BaZnAsF [P4/nmm], cobalt at the zinc position, in the growth that favours it most
functional: r²SCAN with HSE06 band edges
defect formation energy ΔH_D,q (q = 0, E_F = E_V): 0.40 eV

Ba2ZnSbP [P21/m]
functional: HSE06+SOC
Seebeck coefficient S of the undoped material at 600 K along the axis of second-highest conductivity: -49 μV K⁻¹

LaNi4Ag [P-6m2]
functional: r²SCAN+SOC
La orbital magnetic moment (spin quantization axis along c): -0.006 μ_B
La orbital magnetic moment (spin quantization axis along a): -0.006 μ_B

BaAu2GeSe2S2 [C2]
functional: r²SCAN+rVV10
main component V_zz of the EFG tensor at Au: -42.6 ×10²¹ V/m²
electric field gradient asymmetry η at the gold nucleus: 0.06

F-43m ZnS (110) deposited on C2/c Bi2Se3O10 (100)
functional: r²SCAN+rVV10 with HSE06 band edges
remark: this method missed its lab check
electron barrier from Bi2Se3O10 into ZnS: 0.95 eV

Cu3NiF6 [P-1]
functional: DFT-HSE06
largest absolute integrated magnetization in any Ni atomic sphere: 1.79 μ_B
largest absolute integrated magnetization in any Cu atomic sphere: 0.44 μ_B

NbTcS4 [Pm]
functional: r²SCAN+rVV10 shifted to the HSE06 gap
absorption coefficient at 589 nm from direct transitions: 24 per μm

SrMg9Pt2 [I41/amd]
functional: DFT-r2SCAN
main component V_zz of the EFG tensor at Pt: -5.98 ×10²¹ V/m²
electric field gradient asymmetry η at the platinum nucleus: 0.88

Zn4OS3 [P-43m]
functional: DFT-r2SCAN
remark: signs depend on the cell's orientation
electronic EO coefficient r41^el: -0.12 pm/V

K3AgGe4 [Pmmn]
functional: r²SCAN shifted to the HSE06 gap
absorption coefficient at 589 nm from direct transitions: 15 per μm

Y3Fe2CoNi6 [R-3m]
functional: DFT-r2SCAN
Y 4d-band center vs. E_F (occupied states): -2.57 eV
Fe 3d-band center vs. E_F (occupied states): -3.19 eV
Co 3d-band center vs. E_F (occupied states): -2.20 eV

Ba2N2F [C2/c], at 300 K
functional: DFT-r2SCAN
coherence contribution to lattice thermal conductivity in percent: 5